CrB-type scandium monosilicide / PBEsol / volume 17.6 Å³/atom
Ti-Ag compound Ti<sub>2</sub>Ag (space group I4/mmm) / HSE06+D3 / volume 16.1 Å³/atom
marcasite-type osmium diantimonide / revPBE+D3 / calculated least direct gap 0.84 eV
rocksalt potassium iodide / RPBE (remark: of the electrons alone, at long wavelengths) / refractive index 1.61 / birefringence 0.000; vs experiment: refractive index = 1.6664 (cubic, at 589 nm)